crystal	space group	system	functional	result
SrTi2HfO6	P4/mmm	-	MACE-MPA-0 (machine-learned potential)	formation energy -2.88 eV per atom
VO	R-3m	+0.5% uniaxial strain along [0001]	PBEsol+U	maximum local spin moment 2.535 μ_B
ordered W₀.₅Mo₀.₅S₁.₅Te₀.₅	P3m1	(0001) plane strained biaxially by +1.5%	PBE+D3(BJ)	V/N 19.2 Å³/atom
HfSiCN	R3m	-	GGA-PBEsol	electronic density of states near the Fermi level (within about 0.2 eV) 0.252 states/eV per atom; average band velocity magnitude at EF 6.599 10⁵ m/s; direction-averaged Drude plasma frequency 5.621 eV; ωp (basal plane) 5.660 eV; c-axis Drude plasma frequency 5.542 eV; ρ0λ averaged over transport directions 11.23 10⁻¹⁶ Ω m²
TiVSi₄	Amm2	-	GGA-PBE	electronic density of states near the Fermi level (within about 0.2 eV) 0.499 states/eV per atom
InAlBN3	P3m1	-	rev-vdW-DF2	V/N 10.3 Å³/atom
Ni₂Cu₃	I4/mmm	+3% strain applied along the [110] axis	GGA-PBEsol	average transverse strain -1.124 %
Al4P3As	Amm2	-	GGA-PBEsol	me* 0.30 m_0
PbSi3Ge4	P3m1	-	GGA-PBE	V/N 24.4 Å³/atom
Ag₂Cr₃SbO₈	R-3m	-	PBE+U	formation energy -1.77 eV per atom
PbCdSe₂	R-3m	-	DFT-LDA	formation energy -0.49 eV per atom
Ga₄BAs₅	R3m	-	GFN1-xTB (tight binding)	Hill-averaged shear modulus GH 31.83 GPa; polycrystalline Young's modulus (Hill) 82.58 GPa; single-crystal elastic constant C11 109.4 GPa; single-crystal elastic constant C12 51.15 GPa; single-crystal elastic constant C13 38.33 GPa; single-crystal elastic constant C33 137.6 GPa